LDA gives MoSSe (No. 187) (under biaxial strain of +2% in the (0001) plane) an atomic volume of 18.6 Å^3/atom. GGA-PBE gives CdLiAsO4 (No. 82) an atomic volume of 15.1 Å^3/atom.